Simulation summary

scalar-relativistic PBE0 gives the argon–silver neutral-atom pair in isolation (lowest electronic state found, classical scattering by the repulsive part of the potential, by centre-of-mass energy) (remark: not checked against measurements) a cross section for momentum transfer at an energy of 100 eV of 4.03 Å², a cross section for momentum transfer at an energy of 300 eV of 2.45 Å², a cross section for momentum transfer at an energy of 1000 eV of 1.32 Å² and a cross section for momentum transfer at an energy of 3000 eV of 0.647 Å².

scalar-relativistic CCSD(T) gives the rubidium–barium neutral-atom pair in isolation (lowest electronic state found, classical scattering by the repulsive part of the potential, by centre-of-mass energy) (remark: not checked against measurements) a cross section for momentum transfer at an energy of 100 eV of 6.20 Å², a cross section for momentum transfer at an energy of 300 eV of 3.66 Å² and a cross section for momentum transfer at an energy of 1000 eV of 1.90 Å².

scalar-relativistic r2SCAN predicts that the sodium–selenium neutral-atom pair in isolation (lowest electronic state found, classical scattering by the repulsive part of the potential, by centre-of-mass energy) (remark: not checked against measurements) has a cross section for momentum transfer at an energy of 100 eV of 2.96 Å², a cross section for momentum transfer at an energy of 300 eV of 1.74 Å², a cross section for momentum transfer at an energy of 1000 eV of 0.858 Å² and a cross section for momentum transfer at an energy of 3000 eV of 0.389 Å².

scalar-relativistic LDA predicts that the xenon–lead neutral-atom pair in isolation (lowest electronic state found, classical scattering by the repulsive part of the potential, by centre-of-mass energy) (remark: not checked against measurements) has a cross section for momentum transfer at an energy of 100 eV of 6.40 Å², a cross section for momentum transfer at an energy of 300 eV of 4.10 Å², a cross section for momentum transfer at an energy of 1000 eV of 2.37 Å² and a cross section for momentum transfer at an energy of 3000 eV of 1.32 Å².

scalar-relativistic PBE0 gives the boron–mercury neutral-atom pair in isolation (lowest electronic state found, classical scattering by the repulsive part of the potential, by centre-of-mass energy) (remark: not checked against measurements) a cross section for momentum transfer at an energy of 100 eV of 2.73 Å², a cross section for momentum transfer at an energy of 300 eV of 1.60 Å², a cross section for momentum transfer at an energy of 1000 eV of 0.773 Å² and a cross section for momentum transfer at an energy of 3000 eV of 0.349 Å².

scalar-relativistic r2SCAN gives an isolated pair of neutral O and Mo atoms (lowest electronic state found, classical scattering by the repulsive part of the potential, by centre-of-mass energy) (remark: not checked against measurements) a cross section for momentum transfer at an energy of 100 eV of 2.49 Å², a cross section for momentum transfer at an energy of 300 eV of 1.57 Å², a cross section for momentum transfer at an energy of 1000 eV of 0.797 Å² and a cross section for momentum transfer at an energy of 3000 eV of 0.359 Å².

scalar-relativistic ωB97M-V gives the strontium–xenon neutral-atom pair in isolation (lowest electronic state found, classical scattering by the repulsive part of the potential, by centre-of-mass energy) (remark: not checked against measurements) a cross section for momentum transfer at an energy of 100 eV of 6.25 Å², a cross section for momentum transfer at an energy of 300 eV of 3.65 Å², a cross section for momentum transfer at an energy of 1000 eV of 1.91 Å² and a cross section for momentum transfer at an energy of 3000 eV of 1.01 Å².

scalar-relativistic Hartree-Fock predicts that the oxygen–tin neutral-atom pair in isolation (lowest electronic state found, classical scattering by the repulsive part of the potential, by centre-of-mass energy) (remark: not checked against measurements) has a cross section for momentum transfer at an energy of 100 eV of 3.14 Å², a cross section for momentum transfer at an energy of 300 eV of 1.82 Å², a cross section for momentum transfer at an energy of 1000 eV of 0.893 Å² and a cross section for momentum transfer at an energy of 3000 eV of 0.406 Å².

scalar-relativistic LDA gives the oxygen–magnesium neutral-atom pair in isolation (lowest electronic state found, classical scattering by the repulsive part of the potential, by centre-of-mass energy) (remark: not checked against measurements) a cross section for momentum transfer at an energy of 100 eV of 1.82 Å², a cross section for momentum transfer at an energy of 300 eV of 0.917 Å², a cross section for momentum transfer at an energy of 1000 eV of 0.399 Å² and a cross section for momentum transfer at an energy of 3000 eV of 0.152 Å².

scalar-relativistic PBE0 gives the phosphorus–cobalt neutral-atom pair in isolation (lowest electronic state found, classical scattering by the repulsive part of the potential, by centre-of-mass energy) (remark: not checked against measurements) a cross section for momentum transfer at an energy of 100 eV of 2.83 Å², a cross section for momentum transfer at an energy of 300 eV of 1.74 Å², a cross section for momentum transfer at an energy of 1000 eV of 0.881 Å² and a cross section for momentum transfer at an energy of 3000 eV of 0.410 Å².

scalar-relativistic ωB97M-V gives the nitrogen–argon neutral-atom pair in isolation (lowest electronic state found, classical scattering by the repulsive part of the potential, by centre-of-mass energy) (remark: not checked against measurements) a cross section for momentum transfer at an energy of 100 eV of 2.06 Å², a cross section for momentum transfer at an energy of 300 eV of 1.18 Å², a cross section for momentum transfer at an energy of 1000 eV of 0.484 Å² and a cross section for momentum transfer at an energy of 3000 eV of 0.189 Å².

scalar-relativistic r2SCAN gives the manganese–iron neutral-atom pair in isolation (lowest electronic state found, classical scattering by the repulsive part of the potential, by centre-of-mass energy) (remark: not checked against measurements) a cross section for momentum transfer at an energy of 100 eV of 2.85 Å², a cross section for momentum transfer at an energy of 300 eV of 1.81 Å², a cross section for momentum transfer at an energy of 1000 eV of 1.00 Å² and a cross section for momentum transfer at an energy of 3000 eV of 0.531 Å².

scalar-relativistic LDA gives the phosphorus–xenon neutral-atom pair in isolation (lowest electronic state found, classical scattering by the repulsive part of the potential, by centre-of-mass energy) (remark: not checked against measurements) a cross section for momentum transfer at an energy of 100 eV of 4.66 Å², a cross section for momentum transfer at an energy of 300 eV of 2.68 Å², a cross section for momentum transfer at an energy of 1000 eV of 1.33 Å² and a cross section for momentum transfer at an energy of 3000 eV of 0.629 Å².

scalar-relativistic LDA gives an isolated pair of neutral Mn and In atoms (lowest electronic state found, classical scattering by the repulsive part of the potential, by centre-of-mass energy) (remark: not checked against measurements) a cross section for momentum transfer at an energy of 100 eV of 4.38 Å², a cross section for momentum transfer at an energy of 300 eV of 2.67 Å², a cross section for momentum transfer at an energy of 1000 eV of 1.42 Å² and a cross section for momentum transfer at an energy of 3000 eV of 0.759 Å².

scalar-relativistic r2SCAN gives the iron–copper neutral-atom pair in isolation (lowest electronic state found, classical scattering by the repulsive part of the potential, by centre-of-mass energy) (remark: not checked against measurements) a cross section for momentum transfer at an energy of 100 eV of 3.26 Å², a cross section for momentum transfer at an energy of 300 eV of 2.01 Å², a cross section for momentum transfer at an energy of 1000 eV of 1.07 Å² and a cross section for momentum transfer at an energy of 3000 eV of 0.566 Å².

scalar-relativistic CCSD(T) gives the titanium–copper neutral-atom pair in isolation (lowest electronic state found, classical scattering by the repulsive part of the potential, by centre-of-mass energy) (remark: not checked against measurements; less sure, as one determinant describes the pair poorly) a cross section for momentum transfer at an energy of 100 eV of 3.20 Å², a cross section for momentum transfer at an energy of 300 eV of 1.93 Å², a cross section for momentum transfer at an energy of 1000 eV of 1.03 Å² and a cross section for momentum transfer at an energy of 3000 eV of 0.532 Å².